When the Zn–Mg complex (Zn_{Ga}–Mg_{Zn}) in InGaZnO4 (space group P2/m) (Ga and Zn ordered in rows, charge 0, spin 1/2, about C1 symmetry, nucleus: Zn with 4 O at 1.94 to 1.99 Å, part of the defect, 2.54 Å from the atom with the most spin) is calculated with DFT-HSE06 (remark: the isotropic part lacks core polarization), the ⁶⁷Zn A-tensor principal value closest to zero is -14.9 MHz, the ⁶⁷Zn HFC tensor eigenvalue of intermediate magnitude is -20.9 MHz and the ⁶⁷Zn A-tensor principal value (largest by magnitude) is -21.2 MHz.
We ran DFT-HSE06 on the H–vacancy complex (H_{i}–V_{Zn}) in ZnO (charge 0, spin 1/2, about C1 symmetry, nucleus: Zn with 4 O at 1.94 to 2.00 Å, 2.0 Å from the atom with the most spin, the higher in isotropic coupling's size of 2 such) (remark: the isotropic part lacks core polarization) and found that its ⁶⁷Zn A-tensor principal value closest to zero is -17.3 MHz, its ⁶⁷Zn HFC tensor eigenvalue of intermediate magnitude is -18.3 MHz and its ⁶⁷Zn A-tensor principal value (largest by magnitude) is -23.6 MHz.
When Ge on Si's site next to Zn on Si's site in diamond cubic Si (space group Fd-3m) (charge +1, spin 3/2, about C3v symmetry, nucleus: Zn with 3 Si at 2.44 to 2.45 Å and 1 Ge at 2.49 Å, part of the defect and with the most spin) is calculated with DFT-HSE06 (remark: the ground state is unsure; probably depends on the cell's size; sensitive to the k-mesh; the isotropic part lacks core polarization), the ⁶⁷Zn A-tensor principal value closest to zero is -19.9 MHz, the ⁶⁷Zn HFC tensor eigenvalue of intermediate magnitude is -19.9 MHz and the ⁶⁷Zn A-tensor principal value (largest by magnitude) is -20.2 MHz.